Formula & Space group & System & Theory & Remark & Result \\
\hline
diamond cubic Si & Fd-3m & interstitial Cr (Cr_i), charge +1, spin 5/2, about Td symmetry, nucleus: Si with 4 Si at 2.35 to 2.42 Å and 1 Cr at 2.75 Å, 2.75 Å from the atom with the most spin, mean of 6 alike & r²SCAN on HSE06 geometries & - & spin density integrated over the atom's Voronoi cell 0.061 electrons \\
4H-SiC & P63mc & interstitial Fe (Fe_i), 4H polytype, charge +1, spin 3/2, about C3v symmetry, nucleus: Fe with 6 C at 2.08 to 2.37 Å and 6 Si at 2.15 to 2.48 Å, part of the defect and with the most spin & r²SCAN on HSE06 geometries & - & spin density integrated over the atom's Voronoi cell 2.482 electrons \\
α-quartz SiO2 & - & vanadium at the Si position, charge 0, spin 1/2, about C2 symmetry, nucleus: Si with 4 O at 1.61 to 1.62 Å, 3.18 Å from the atom with the most spin, mean of 2 alike & r²SCAN on HSE06 geometries & - & spin density integrated over the atom's Voronoi cell 0.004 electrons \\
monoclinic HfO2 & P21/c & O vacancy (V_O), charge -2, spin 1, on the O site with 4 Hf at a mean 2.20 Å, about C1 symmetry, nucleus: Hf with 7 O at 2.06 to 2.24 Å, 3.42 Å from the atom with the most spin & hybrid DFT (HSE06) & the ground state is unsure & spin density integrated over the atom's Voronoi cell 0.021 electrons; PAW-sphere s spin population of the atom 0.001 electrons; d-projected spin magnetization within the atom's PAW sphere 0.020 electrons \\
β-Si3N4 & - & native Si interstitial (Si_i), charge +3, spin 1/2, about Cs symmetry, nucleus: Si with 4 N at 1.64 to 1.81 Å and 2 Si at 2.44 to 2.46 Å, part of the defect, 2.46 Å from the atom with the most spin & r²SCAN on HSE06 geometries & - & spin density integrated over the atom's Voronoi cell 0.004 electrons \\
zinc-blende Si0.5Ge0.5 & - & pair made of a Si vacancy and B at the Si position (V_Si–B_Si), an ordered alloy, charge 0, spin 1/2, about Cs symmetry, nucleus: Ge with 4 Si at 2.40 to 2.41 Å, 4.0 Å from the atom with the most spin, mean of 2 alike & hybrid DFT (HSE06) & - & spin density integrated over the atom's Voronoi cell 0.035 electrons; PAW-sphere s spin population of the atom 0.003 electrons; p-orbital spin population in the atom's PAW sphere 0.019 electrons; d-projected spin magnetization within the atom's PAW sphere 0.001 electrons \\
Si2N2O & Cmc21 & vacancy of N next to a vacancy of Si, charge 0, spin 1/2, about C1 symmetry, nucleus: Si with 2 O at 1.64 to 1.66 Å and 2 N at 1.76 to 1.80 Å, part of the defect, 3.3 Å from the atom with the most spin & r²SCAN on HSE06 geometries & - & spin density integrated over the atom's Voronoi cell -0.001 electrons \\